an N dangling bond (backed by three Ga) near the interface of HfO2 on GaN(0001), 1.1 Å into the GaN from interface 2, the N face, (000-1), of GaN against HfO2, total charge 0, reaction: N• + H2 → N-H + H by RPBE (remark: one path at one site in one model; the start is hardly a minimum; the released atom ends up bonded, not free; no saddle lies above both ends; not checked against measurements) -> forward reaction barrier 0.00 eV
an O vacancy near the interface of amorphous ZrO2 on amorphous Al2O3, 0.1 Å into the amorphous Al2O3 from interface 1, total charge +2, reaction: H in the O vacancy + H on a nearby anion → the vacancy + H2 by HSE06 (remark: one path at one site in one model; not checked against measurements) -> forward reaction barrier 1.24 eV, E_a,rev 0.34 eV, energy difference between final and initial states, E_f − E_i 0.90 eV
a Si dangling bond (backed by two N and one O) near the interface of Si2N2O on Si(001), 3.4 Å into the amorphous Si2N2O from interface 2, total charge 0, reaction: Si-F + H2O → Si-OH + HF by RPBE (remark: one path at one site in one model; no saddle lies above both ends; not checked against measurements) -> forward reaction barrier 1.53 eV
threefold-coordinated As atom (two Ga neighbors, one Al neighbor, one dangling bond) near the Al2O3/As-terminated GaAs(001) interface, 1.0 Å into the GaAs from interface 2, the lower As-terminated (001) face of GaAs against Al2O3, total charge +1, reaction: among the atoms of As-H + H in a bond of the channel, a step that breaks As-Al and As-H and forms As-H and Ga-As by r²SCAN (remark: one path at one site in one model; a more direct path may be much lower; not checked against measurements) -> forward reaction barrier 0.63 eV, E_a,rev 1.62 eV
oxygen vacancy near the a-HfO2/a-InGa3Zn2O8 interface, 0.7 Å into the amorphous InGa3Zn2O8 from interface 1, total charge +2, reaction: H in the O vacancy + H on a nearby anion → the vacancy + H2 by r²SCAN (remark: one path at one site in one model; the H2 is bound to the site; the reactants have a lower arrangement; not checked against measurements) -> forward reaction barrier 1.03 eV
Si dangling bond (three O back bonds) near the SiO2/Si(001) interface (model 2), 2.6 Å into the amorphous SiO2 from interface 1, total charge 0, reaction: Si-H + NH3 → Si-NH2 + H2 by HSE06 (remark: one path at one site in one model; an end point may not be fully relaxed; more than one step, with one saddle converged; not checked against measurements) -> forward reaction barrier 2.18 eV, E_a,rev 2.31 eV
a Ge dangling bond (backed by three Ge) near the interface of GeO2 on Ge(001), 1.5 Å into the Ge from interface 2, total charge 0, reaction: Ge-H → bare Ge + H on a nearby anion by RPBE (remark: one path at one site in one model; not checked against measurements) -> forward reaction barrier 0.45 eV, E_a,rev 0.18 eV, energy difference between final and initial states, E_f − E_i 0.27 eV
defect-free O site near the all-amorphous interface of HfO2 on In3GaZn2O8, 3.4 Å into the amorphous HfO2 from interface 1, total charge +1, reaction: among the atoms of O-H, a step that breaks O-H and forms Zn-O and O-H by HSE06 (remark: one path at one site in one model; a more direct path may be much lower; not checked against measurements) -> forward reaction barrier 1.42 eV, E_a,rev 1.43 eV
oxygen vacancy near the a-Al2O3/a-InGaZnO4 interface, 6.4 Å into the amorphous InGaZnO4 from interface 1, total charge 0, reaction: the O vacancy + H2 → 2 H on its cations by r2SCAN+rVV10 (remark: one path at one site in one model; an end point may not be fully relaxed; more than one step, with one saddle converged; not checked against measurements) -> forward reaction barrier 1.50 eV
three-N-backed Al dangling-bond trap near Si3N4 on polar-face Al0.25Ga0.75N, 0.7 Å into the Al0.25Ga0.75N from interface 1, the metal face, (0001), of Al0.25Ga0.75N against Si3N4, total charge 0, reaction: Al• + H2 → Al-H + H by HISS (remark: one path at one site in one model; the H2 is bound to the site; the released atom ends up bonded, not free; not checked against measurements) -> forward reaction barrier 0.49 eV, E_a,rev 1.37 eV, energy difference between final and initial states, E_f − E_i -0.88 eV
threefold-coordinated Si atom (O_3≡Si•) near the interface of SiO2 on polar 4H-SiC faces, 4.6 Å into the amorphous SiO2 from interface 1, the Si face, (0001), of 4H-SiC against SiO2, total charge +1, reaction: Si-H + H on an anion → bare Si + H2 by r²SCAN (remark: one path at one site in one model; the bonds that change differ from those named; the same calculation in HSE06 missed its lab check) -> forward reaction barrier 1.13 eV, E_a,rev 0.65 eV, energy difference between final and initial states, E_f − E_i 0.48 eV
Si dangling bond back-bonded to three Si atoms near the HfO2/Si(001) interface, 0.7 Å into the Si from interface 2, the lower (001) face of Si against HfO2, total charge +1, reaction: Si-H + H on an anion → bare Si + H2 by HISS (remark: one path at one site in one model; may include a change elsewhere in the stack; the same calculation in HSE06 missed its lab check) -> forward reaction barrier 2.09 eV, E_a,rev 0.15 eV, energy difference between final and initial states, E_f − E_i 1.94 eV
oxygen vacancy near the a-SiO2/a-InGaZnO4 interface, 1.3 Å into the amorphous SiO2 from interface 2, total charge +1, reaction: among the atoms of Si-H-Si, a step that breaks In-O, Zn-O, Zn-O, O-Si and Si-H and forms In-O, Zn-O, Si-Si and O-H by r²SCAN (remark: one path at one site in one model; a more direct path may be much lower; not checked against measurements) -> forward reaction barrier 4.49 eV
threefold-coordinated Si atom bonded to two N and one O, close to the Si4O5N2/Si(001) interface, 1.9 Å into the amorphous Si4O5N2 from interface 1, total charge 0, reaction: Si• + HF → Si-F + H by RPBE (remark: one path at one site in one model; the bonds that change differ from those named; the released atom ends up bonded, not free; may include a change elsewhere in the stack; not checked against measurements) -> forward reaction barrier 1.07 eV
an O vacancy near the interface of amorphous HfO2 on amorphous SiO2, 0.3 Å into the amorphous HfO2 from interface 1, total charge +1, reaction: H in the O vacancy → the vacancy + H on a nearby anion by HISS (remark: one path at one site in one model; not checked against measurements) -> forward reaction barrier 2.32 eV
a Si dangling bond (backed by two Si and one Ge) near the interface of HfO2/SiO2 on Si0.75Ge0.25(001) strained to Si, 0.4 Å into the Si0.75Ge0.25 from interface 1, the upper (001) face of Si0.75Ge0.25 against SiO2, total charge 0, reaction: Si-H → bare Si + H on a nearby anion by HSE06 (remark: one path at one site in one model; this method missed its lab check) -> forward reaction barrier 2.62 eV, E_a,rev 0.44 eV, energy difference between final and initial states, E_f − E_i 2.18 eV